First-principles data

| Compound | Space group | Theory | Bulk modulus [GPa] |
|---|---|---|---|
| Zn3Al2 | I4/mmm | PET-OMAD-S (machine-learned potential) | 83 |
| ordered Sc0.5Al0.5YN2 | P2/m | MACE-MPA-0 (machine-learned potential) | 178 |
| NaAuBaSe2 | P2/c | MACE-MPA-0 (machine-learned potential) | 29 |
| Ca2GaIO6 | R3 | PBEsol | 58 |
| KSc2FeO6 | R-3 | CHGNet 0.3.0+D3(BJ) (machine-learned potential) | 89 |
| MgNb2Ir3 | P4/mmm | PBEsol | 208 |
| SrRuRhAs2 | I-4m2 | HSE06 | 87 |
| ordered AgAlSe0.5S1.5 | C2 | PBEsol | 70 |
| Mg2WO5 | Cmcm | PBEsol | 127 |
| ordered KMg0.5Cd0.5Sb | P-4m2 | PET-OMAD-S (machine-learned potential) | 23 |
| BeHgS2 | Pmc2_1 | PET-MAD-S 1.6 (machine-learned potential) | 74 |
| TaSi4GeC4 | Cm | PBEsol | 177 |
| In3Ga3Sb2As2P2 | Cm | PET-MAD-S 1.6 (machine-learned potential) | 57 |
| TiAuB | Cmcm | PBEsol | 208 |
| Mo2IrNi | Cmmm | MACE-MPA-0 (machine-learned potential) | 291 |
| ScCu2Ga3 | P6/mmm | PET-OMat-S (machine-learned potential) | 93 |